formula, space group, case, theory, remark, result
Al5Ge3, P1, -, HSE06, doubtful: it relaxed to a cell whose proportions differ from the given one's by over 8%, density of states within about 0.2 eV of the Fermi energy 0.175 states/eV per atom
La2ZnGa3Al4, "P-4m2, No. 115", -, vdW-DF-C09, -, density of states within about 0.2 eV of the Fermi energy 0.426 states/eV per atom
LaRhGe, "P-6m2, No. 187", in the LaNiGe lattice, LDA, -, density of states within about 0.2 eV of the Fermi energy 0.891 states/eV per atom; average Fermi velocity 3.451 10⁵ m/s
TaAgInSn, Pmmm, -, vdW-DF-cx, -, density of states within about 0.2 eV of the Fermi energy 0.635 states/eV per atom; average Fermi velocity 4.417 10⁵ m/s
BaAg2Ga2, "I4/mmm, No. 139", -, WC, -, density of states within about 0.2 eV of the Fermi energy 0.575 states/eV per atom; G_VRH 21.88 GPa; Young's modulus (Voigt–Reuss–Hill average) 58.70 GPa; elastic modulus C11 113.6 GPa; elastic modulus C12 17.90 GPa; elastic modulus C13 50.47 GPa
BaRuNiAs2, "I-4m2, No. 119", -, r2SCAN+rVV10, -, density of states within about 0.2 eV of the Fermi energy 0.761 states/eV per atom
NaO3, P21, -1% uniaxial strain along [001], HSE06, doubtful: it relaxed to a cell whose proportions differ from the given one's by over 8%, density of states within about 0.2 eV of the Fermi energy 0.476 states/eV per atom; E_strained − E_unstrained 0.072 meV per atom; uniaxial normal stress (compression negative) -0.206 GPa
Nb4W, "I4/m, No. 87", (001) plane strained biaxially by -0.75%, PBEsol, -, density of states within about 0.2 eV of the Fermi energy 1.100 states/eV per atom; E_strained − E_unstrained 1.543 meV per atom; average in-plane stress (tensile positive) -2.067 GPa
Hf2MoTiN2, "Amm2, No. 38", -, r2SCAN+D3(BJ), -, density of states within about 0.2 eV of the Fermi energy 0.475 states/eV per atom
PdIn, Pm-3m, +0.75% uniaxial strain along [111], SOGGA, -, density of states within about 0.2 eV of the Fermi energy 0.334 states/eV per atom; average Fermi velocity 10.31 10⁵ m/s; E_strained − E_unstrained 0.356 meV per atom; uniaxial normal stress (compression negative) 1.114 GPa
BaIn2Ga2, "I4/mmm, No. 139", at 2 GPa, AM05, -, density of states within about 0.2 eV of the Fermi energy 0.221 states/eV per atom
Nb3MoRu2, "Cmmm, No. 65", (001) plane strained biaxially by +1.5%, PBEsol, -, density of states within about 0.2 eV of the Fermi energy 0.761 states/eV per atom; E_strained − E_unstrained 8.139 meV per atom; average in-plane stress (tensile positive) 5.590 GPa